{"formula": "Mo(110), with half a layer of O in threefold hollows (2×1)", "case": "surface Mo atom (bonded to 2 O, H and 10 Mo; 1.1 Å below the adsorbate-free surface's top heavy atom; one of 2 alike) beside reacted AsH3 (split into AsH (on Mo) and 2 × H (on Mo)), coverage 0.89 per nm²", "xc": "r2SCAN on r2SCAN+rVV10 geometries", "remark": "other products may be lower", "Bader charge on Mo in the ground state [e]": 0.73, "Mo Bader charge (core-hole state, incl. hole charge) [e]": 0.26}